Calculations on Cs2HfI6 (Fm-3m) (carriers: both) with a calculation of masses (PBEsol's bands fitted to HSE06's, with spin-orbit coupling) yield a complexity factor of the holes in HSE06 of 2.2, an assured complexity factor of the holes in HSE06 of 2.2 and a least vertical distance from the holes' band to the next, near its edge, in HSE06 of 0.00 eV.